| Crystal | Symmetry | Theory | Result |
|---|---|---|---|
| Ca2LaAg9 | R-3m | r2SCAN | formation energy per atom -0.22 eV per atom |
| CaLaPdAg | F-43m | r2SCAN | real part of the dielectric constant at a wavelength of 633 nm -0.11; ε″(633 nm) 15 |
| TaHS | P-3m1 | r2SCAN+rVV10 | interband ε2 at 3 eV 9.9; interband ε2 at 5 eV 11 |
| In5Ga2Sn | P-1 | r2SCAN | Drude plasma energy ħΩ_p 7.62 eV; rms band velocity at the Fermi level 11.7 ×10⁵ m/s; product of resistivity and mean free path 10.4 ×10⁻¹⁶ Ω m²; min. plasma freq. 7.04 eV; largest principal value of ωp 7.97 eV; product of resistivity and electron mean free path along the most favourable axis 9.57 ×10⁻¹⁶ Ω m² |
| cubic double perovskite Sr2MnWO6 | - | r2SCAN+U | formation energy per atom -2.76 eV per atom |
| Ag3Zn2Ga6 | R-3m | r2SCAN | real part of the dielectric constant at a wavelength of 633 nm -30; ε″(633 nm) 24 |
| Na3Ce2NpS6 | C2/m | HSE06 | calculated E_gap 2.05 eV |
| PdRh2Te6 | C2/m | r2SCAN+rVV10 | Fermi-level DOS including spin-orbit effects 0.37 per eV per atom |
| Sc4CoCu2 | Cmmm | r2SCAN | density of electronic states at εF 0.49 per eV per atom |
| MnTi2GeO6 | R3 | r2SCAN+U | mean net atomic charge of Mn from Bader analysis 1.57 e; mean net atomic charge of Ti from Bader analysis 2.34 e; mean net atomic charge of Ge from Bader analysis 1.41 e; mean net atomic charge of O from Bader analysis -1.28 e |
| CaNi2Al | P63/mmc | r2SCAN | average QTAIM atomic volume of Ca 14.9 Å³; average QTAIM atomic volume of Ni 22.8 Å³; average QTAIM atomic volume of Al 11.4 Å³ |
| Cs2MoSCl5 | I4mm | r2SCAN+U+rVV10 | occupied Cl 3p band centre relative to the VBM -1.63 eV |